formula  case  method  remark  adsorption energy (negative if bound) [eV]
GaEt3 adsorbed on amorphous SiO2 with 4.1 Si-CH3 per nm²  intact molecule, surface coverage 0.69 nm^-2  ωB97M-V//r2SCAN+rVV10  not checked against measurements; one small patch, and a learned potential made the glass  -0.82